DFT results

La10 N3 Si8 (P-62m) by r2SCAN => nearest neighbours (Si–Si) 2.36 Å, nearest neighbours (La–N) 2.40 Å, nearest neighbours (La–Si) 3.11 Å